DFT results

| Formula | Space group | System | Theory | Result |
|---|---|---|---|---|
| trigonal Nb2Si3C5 | P3m1, No. 156 | - | DFT-LDA | density of states within about 0.4 eV of the Fermi energy 0.351 states/eV per atom |
| Zr2Ta3Si4 | P21/c | - | HSE12s | density of states within about 0.4 eV of the Fermi energy 0.283 states/eV per atom |
| tetragonal CaPt2Ga2 | P4/nmm, No. 129 | neutral antisite Pt on the Ca sublattice, calculated in a cell of 30 atoms | HSE12s | density of states within about 0.4 eV of the Fermi energy 0.327 states/eV per atom |
| Ti3Al | I4/mmm | neutral Ti vacancy (site 1 of 2), 36-atom cell | r2SCAN+rVV10 | density of states within about 0.4 eV of the Fermi energy 1.041 states/eV per atom |
| rhombohedral IrPd3Al4 | R3, No. 146 | - | DFT-LDA | density of states within about 0.4 eV of the Fermi energy 0.382 states/eV per atom |
| trigonal TiNi3Zn2 | P-3m1, No. 164 | - | DFT (PBEsol) | density of states within about 0.4 eV of the Fermi energy 0.686 states/eV per atom |
| trigonal Hf3Zr2Se6Te4 | P3m1, No. 156 | Sn-on-Zr substitution (site 1 of 2), substituted fraction x = 1/6 | r2SCAN+D3(BJ) | density of states within about 0.4 eV of the Fermi energy 0.196 states/eV per atom |
| IrIn3 | Pnma | (100) surface, 11.2 Å film | HSEsol | density of states within about 0.4 eV of the Fermi energy 0.380 states/eV per atom |
| monoclinic IrPd3Ge2Si2 | Pm, No. 6 | Cu-on-Ge substitution (site 1 of 2), substituted fraction x = 1/8 | DFT (PBEsol) | density of states within about 0.4 eV of the Fermi energy 0.272 states/eV per atom |
| cubic Nb3Ir | Pm-3n, No. 223 | Fe-on-Ir substitution, substituted fraction x = 1/8 | r2SCAN meta-GGA | density of states within about 0.4 eV of the Fermi energy 0.683 states/eV per atom |
| Y3SnTe2 | C2/c | Se substituting for Te (site 2 of 2), 1 in 12 | DFT (PBEsol) | density of states within about 0.4 eV of the Fermi energy 0.325 states/eV per atom |
| triclinic CaAl3Ge | P1, No. 1 | Y-on-Ca substitution, substituted fraction x = 1/5 | HSE12 | density of states within about 0.4 eV of the Fermi energy 0.341 states/eV per atom |
| trigonal Sc3AgAl3Ge2 | P31m, No. 157 | neutral antisite Al on the Sc sublattice, calculated in a cell of 27 atoms | r2SCAN meta-GGA | density of states within about 0.4 eV of the Fermi energy 0.456 states/eV per atom |
| tetragonal ScHf5Si4 | P4/m, No. 83 | - | DFT (PBEsol) | density of states within about 0.4 eV of the Fermi energy 0.712 states/eV per atom |
| MnCo2Al | Fm-3m | Sn substituting for Mn, 1 in 8 | BEEF-vdW | density of states within about 0.4 eV of the Fermi energy 0.687 states/eV per atom; spin polarization ratio near the Fermi energy 49.06 %; total magnetic moment per cell 29.33 Bohr magnetons; maximum spin magnetic moment on a single atom 2.848 Bohr magnetons |
| tetragonal U2Ir2Sn | P4/mbm, No. 127 | - | TASK | density of states within about 0.4 eV of the Fermi energy 1.400 states/eV per atom; spin polarization ratio near the Fermi energy 63.21 %; maximum spin magnetic moment on a single atom 2.037 Bohr magnetons |